DFT (r2SCAN) gives Cu4Ag2GaSn [Amm2] (+2% biaxial strain in the (010) plane) a density of states within about 0.2 eV of the Fermi level of 0.261 states/eV per atom, an energy relative to the unstrained cell of 2.537 meV/atom and a mean in-plane stress, positive in tension of 1.100 GPa. LDA+SOC predicts that trigonal HfTa2C2Si [No. 156] has a density of states within about 0.2 eV of the Fermi level of 0.424 states/eV per atom. MS2 predicts that tetragonal CoNi2Ge6 [No. 139] has a density of states within about 0.2 eV of the Fermi level of 0.297 states/eV per atom. DFT (LDA) gives AgIn2Sn2 [I4/mmm] (+2% uniaxial strain along [110]) a density of states within about 0.2 eV of the Fermi level of 0.411 states/eV per atom. DFT-PBE gives monoclinic CoGe (strained +3% in shear between [010] and [100]) a density of states within about 0.2 eV of the Fermi level of 0.577 states/eV per atom, an energy relative to the unstrained cell of 3.675 meV/atom and a shear stress of 2.925 GPa. DFT (r2SCAN) predicts that monoclinic ordered Zr0.5Ti0.5Se2 [No. 10] (+1% (100) biaxial strain) (remark: doubtful) has a density of states within about 0.2 eV of the Fermi level of 0.111 states/eV per atom. DFT (LDA) gives orthorhombic KInHf2Se6 [No. 38] a density of states within about 0.2 eV of the Fermi level of 0.241 states/eV per atom. DFT-PBEsol gives rhombohedral TiTa6 [No. 148] (+0.75% (0001) biaxial strain) a density of states within about 0.2 eV of the Fermi level of 1.505 states/eV per atom and a mean in-plane stress, positive in tension of 1.782 GPa. TPSS gives CdO [Fm-3m] (remark: doubtful) a density of states within about 0.2 eV of the Fermi level of 0.041 states/eV per atom. DFT (LDA) predicts that Fe2CoNi2 [I4mm] has a density of states within about 0.2 eV of the Fermi level of 1.184 states/eV per atom, a spin polarisation near the Fermi level of -32.34 % and a largest spin moment on one atom of 2.252 μB. rSCAN predicts that HfNiGeSi [Pm] (on the lattice of TiNiGeSi) has a density of states within about 0.2 eV of the Fermi level of 0.446 states/eV per atom. DFT-PBE gives tetragonal Ba2VSbO6 [No. 123] a density of states within about 0.2 eV of the Fermi level of 0.270 states/eV per atom, a spin polarisation near the Fermi level of 80.08 % and a largest spin moment on one atom of 1.253 μB.